formula	space group	case	theory	result
ScLaO2Se	#63	-	hybrid DFT (HSE06)	lattice constant a 5.464 Å; lattice constant b 12.24 Å; lattice constant c 5.389 Å; density 5.433 g/cm³; mean distance to the nearest neighbour 2.344 Å; shortest distance from La to its first shell of neighbours 2.400 Å
carbon ditelluride	#72	-	HSE06+D3(BJ)	volume 30 Å³/atom
MgGeAs2	I-42d	+2.4% biaxial strain in the (100) plane	hybrid DFT (HSE06)	theoretical band gap 1.4 eV
InSbS	#12	-	M08-SO	theoretical band gap 2.8 eV
InNi3	#194	-	hybrid DFT (HSE06)	density of states within about 0.2 eV of the Fermi level 0.379 states/eV per atom; spin polarisation near the Fermi level -34.81 %; largest spin moment on one atom 0.668 μB
monoclinic zirconium oxide	-	-4.5% uniaxial strain along [001], other dimensions held	DFT (PBEsol)	electron effective mass 1.65 m_e
vanadium(IV) selenide	#166	on the lattice of SnSe2	rev-vdW-DF2	magnetic moment 0.4 μB/atom
Pd4AgAuSn2	P4/nmm	-	DFT (PBEsol)	extinction coefficient at 589 nm 2.359; extinction coefficient at 193 nm 1.828